crystal	space group	case	functional	result
monoclinic W₃MoSSe₇	Pm	neutral Se vacancy (V(Se)) (site 2 of 7), 24-atom host supercell	rVV10	calculated widest gap near the Fermi level 0.224 eV; calculated gap between filled and empty levels 0.224 eV
cubic IrRhAl₂	Fm3̄m	(110) surface, 8.4-Å-thick slab	r²SCAN+SOC	density of states within about 0.2 eV of the Fermi level 0.448 states/eV per atom